Simulation summary

## Ca₃SrZn₂ in P4mm, No. 99, neutral calcium vacancy (13-fold site), periodic cell with 24 atoms
DFT (r2SCAN) results
density of states within about 0.4 eV of the Fermi energy: 0.840 states/eV per atom

## AlLiMoOs in F4̄3m, No. 216, neutral molybdenum-on-osmium antisite defect, periodic cell with 32 atoms
DFT-PBEsol results
density of states within about 0.4 eV of the Fermi energy: 0.376 states/eV per atom